Simulation summary

Sc2AgIn in P4/mmm, at 1 GPa / PET-OMAD-S (machine-learned potential) / mean atomic volume 20.3 Å^3/atom
ScZrSi2Sb2 in P4mm / r²SCAN+SOC / mean atomic volume 20.5 Å^3/atom